First-principles data

| Crystal | Space group | Theory | Remark | Maximum atomic magnetic moment μ_max [Bohr magnetons] | Spontaneous magnetization [T] | E(lowest non-FM order) − E(FM) [meV per magnetic atom] |
|---|---|---|---|---|---|---|
| FeAlTiO5 | Cm | r2SCAN+U | - | 3.80 | 0.00 | -182 |
| La3Mo14O30 | P-1 | r2SCAN | the magnetic order is undecided | 0.22 | 0.02 | -1 |